Computed values

crystal & method & nearest surface Ni distance from adsorbate Al [Å] & shortest Al-Al bond length at the adsorbate/surface interface [Å] & nearest surface Ni distance from adsorbate H [Å] & nearest surface Al distance from adsorbate H [Å] & d(Al–C) in the adsorbate [Å] & d(C–H) in the adsorbate [Å] \\
\hline
AlH2(CH3)* on Al/Ni-terminated NiAl(110) & rev-vdW-DF2 & 2.43 & 2.65 & 1.56 & 1.76 & 1.96 & 1.10 \\